At the optB88-vdW level, Ca4Cu4As2BiSb in Imm2 (remark: doubtful: the cell and its end members may not have kept one structure) shows an enthalpy of mixing ΔH_mix from the P-6m2 end members Ca2Cu2AsSb and Ca2Cu2AsBi of -0.359 meV/atom.